1. SiMe3Cl adsorbed on hydroxylated monoclinic HfO2(001), with 7.6 bridging OH per nm², coverage 0.95 per nm², intact: r²SCAN+rVV10 (remark: at best metastable, as a reacted form is lower in r2SCAN+rVV10) d_min(Cl_ads-Hf_surf) 3.17 angstrom, smallest H-acceptor separation among surface-donated O-H···Cl hydrogen bonds 2.50 angstrom, largest adsorption-induced change in Si-Cl bond length 0.044 angstrom